[rev-vdW-DF2] clean Rh(111), ordered monolayer of the carboxylic acid C7HF5O2 (R-COOH → RCOO* + ½ H2, R = pentafluorophenyl), 4.02 × 10¹⁴ molecules/cm², 2 per cell (remark: this kind of calculation missed its lab check; such changes were mostly too negative): coating-induced work function change = 0.09 eV
[optB88-vdW on rev-vdW-DF2 geometries] bare wurtzite ZnO(10-10), ordered monolayer of the carboxylic acid C5H10O2 (R-COOH → RCOO* + H*, R = butyl, H* on a surface anion), 2.98 molecules per nm², 1 per cell (remark: this kind of calculation missed its lab check; such changes were mostly too negative): ΔWF upon coating (vacuum-level offset, band bending not included) = -0.82 eV
[rev-vdW-DF2] clean Ta-terminated θ-TaN(0001), ordered monolayer of the amine C8H19N (R-NH2 → RNH2*, R = octyl), 5.38 × 10¹⁴ molecules/cm², 2 per cell (remark: this kind of calculation missed its lab check; such changes were mostly too negative): coating-induced work function change = -3.13 eV
[r2SCAN+rVV10 on rev-vdW-DF2 geometries] H-passivated Si(111) surface with one H per top-layer Si, ordered monolayer of the alkene C13H27N (Si-H* + R-CH=CH2 → Si-CH2CH2R*, R = 11-aminoundecyl), 3.13 × 10¹⁴ molecules/cm², 2 per cell (remark: this kind of calculation missed its lab check; such changes were mostly too negative): ΔWF upon coating (vacuum-level offset, band bending not included) = -1.39 eV
[BEEF-vdW on rev-vdW-DF2 geometries] bare AlN(10-10), ordered monolayer of the carboxylic acid C13H26O2 (R-COOH → RCOO* + H*, R = dodecyl, H* on a surface anion), 2.59 molecules per nm², 2 per cell (remark: this kind of calculation missed its lab check; such changes were mostly too negative): ΔWF upon coating (vacuum-level offset, band bending not included) = -1.41 eV
[BEEF-vdW on rev-vdW-DF2 geometries] clean Mo(110), ordered monolayer of the carboxylic acid C8H8O2 (R-COOH → RCOO* + ½ H2, R = benzyl), 4.09 × 10¹⁴ molecules/cm², 2 per cell (remark: this kind of calculation missed its lab check; such changes were mostly too negative; a carboxylate has bent over, and binds through its carbon too): coating-induced work function change = -0.53 eV
[rev-vdW-DF2] H-terminated diamond(111), with one H on each top C atom, ordered monolayer of the alkene C14H28 (C-H* + R-CH=CH2 → C-CH2CH2R*, R = dodecyl), 4.56 × 10¹⁴ molecules/cm², 1 per cell (remark: this kind of calculation missed its lab check; such changes were mostly too negative): ΔWF upon coating (vacuum-level offset, band bending not included) = -0.45 eV
[rev-vdW-DF2] pristine (001) surface of β-Mo₂N, ordered monolayer of the phosphonic acid C8H19O3P (R-PO(OH)2 → RPO3H* + ½ H2, R = octyl), 3.69 × 10¹⁴ molecules/cm², 2 per cell (remark: this kind of calculation missed its lab check; r2SCAN+rVV10's magnetism here may be an artefact; such changes were mostly too negative; protons moved, so the layer isn't quite the equation's product): coating-induced work function change = -1.19 eV
[optB88-vdW on rev-vdW-DF2 geometries] clean Al(111), ordered monolayer of the phosphonic acid C4H11O3P (R-PO(OH)2 → RPO3H* + ½ H2, R = butyl), 3.63 × 10¹⁴ molecules/cm², 1 per cell (remark: this kind of calculation missed its lab check; such changes were mostly too negative; noisy by about 0.05 eV; a thicker slab binds a little more weakly): coating-induced work function change = -1.69 eV
[optB88-vdW on rev-vdW-DF2 geometries] bare monoclinic ZrO2(-111), ordered monolayer of the thiol C6H5F9S (R-SH → RS* + H*, R = 1H,1H,2H,2H-perfluorohexyl, H* on a surface anion), 3.38 molecules per nm², 3 per cell (remark: this kind of calculation missed its lab check; such changes were mostly too negative; protons moved, so the layer isn't quite the equation's product): ΔWF upon coating (vacuum-level offset, band bending not included) = 0.16 eV
[optB88-vdW on rev-vdW-DF2 geometries] clean Ni(111), ordered monolayer of the carboxylic acid C5H10O2 (R-COOH → RCOO* + ½ H2, R = butyl), 5.5 × 10¹⁴ molecules/cm², 2 per cell (remark: this kind of calculation missed its lab check; such changes were mostly too negative; noisy by about 0.05 eV): coating-induced work function change = -1.51 eV
[BEEF-vdW on rev-vdW-DF2 geometries] unpassivated (110) face of rutile-structured GeO₂, ordered monolayer of the thiol C18H38S (R-SH → RS* + H*, R = octadecyl, H* on a surface anion), 3.74 × 10¹⁴ molecules/cm², 2 per cell (remark: this kind of calculation missed its lab check; sensitive to the slab's thickness; such changes were mostly too negative): ΔWF upon coating (vacuum-level offset, band bending not included) = -1.78 eV
[r2SCAN+rVV10 on rev-vdW-DF2 geometries] bare (100)-oriented TiN surface, ordered monolayer of C6H6O (R-OH → RO* + ½ H2, R = phenyl), 3.74 × 10¹⁴ molecules/cm², 1 per cell (remark: this kind of calculation missed its lab check; such changes were mostly too negative): coating-induced work function change = 1.07 eV
[BEEF-vdW on rev-vdW-DF2 geometries] bare NiAl(110), ordered monolayer of the carboxylic acid C12H24O3 (R-COOH → RCOO* + ½ H2, R = 11-hydroxyundecyl), 3.46 molecules per nm², 2 per cell (remark: this kind of calculation missed its lab check; such changes were mostly too negative): coating-induced work function change = -1.69 eV
[BEEF-vdW on rev-vdW-DF2 geometries] bare (110)-oriented RuO₂ surface, ordered monolayer of the carboxylic acid C9H18O2 (R-COOH → RCOO* + H*, R = octyl, H* on a surface anion), 2.55 × 10¹⁴ molecules/cm², 1 per cell (remark: this kind of calculation missed its lab check; r2SCAN+rVV10's magnetism here may be an artefact; such changes were mostly too negative; without spin, though the layer may be magnetic): coating-induced work function change = -0.97 eV
[BEEF-vdW on rev-vdW-DF2 geometries] bare (0001) surface of α-Al₂O₃, ordered monolayer of the thiol C18H38S (R-SH → RS* + H*, R = octadecyl, H* on a surface anion), 5.11 × 10¹⁴ molecules/cm², 1 per cell (remark: this kind of calculation missed its lab check; such changes were mostly too negative): ΔWF upon coating (vacuum-level offset, band bending not included) = 0.79 eV